## RaSbO2Cl (Cmcm)
DFT-r2SCAN results
bandgap (r2SCAN, SOC not included): 3.12 eV